Computed values

PBE0-D3(BJ) on r2SCAN+rVV10 geometries gives one NH3 molecule in non-crystalline TiSi₂O₆ (most stable site in a single supercell, center 2.28 Å from the nearest unperturbed host atom, shortest guest–host distance d(N–Si) = 1.95 Å) (remark: not checked against measurements; a learned potential made the glass) an E(host + dissolved gas) − E(host) − E(free gas) of -1.05 eV.
HSE06 at r2SCAN's lattice predicts that interstitial H next to interstitial H in zinc-blende ZnSe (F-43m) (charge 0, D2d symmetry) has a H–H bond length at the defect (64-site supercell, single k-point) of 0.748 Å.
DFT-r2SCAN predicts that a pair made of a beryllium-on-gallium substitution and a nitrogen vacancy defect in wurtzite gallium(III) nitride (charge +2, Cs symmetry, local vibrational mode: the 4th highest of 5, in a phonon gap) (remark: its lab check passed, but had no case like this) has a harmonic frequency ω of 457 1/cm.
B3LYP-D4/C-PCM predicts that the second transition state in the aqueous oxidation of the Si-Si bond of SiH(OH)2-SiH3 (a cluster model of silicon) by peracetic acid with HF (3 further explicit waters, etchant at 1 mol/L, its parts already together, multistep oxidation; at this point: H transfer) has a Si–Si(leaving group) distance of 2.362 Å and a modulus of the imaginary frequency ωi of 565 1/cm.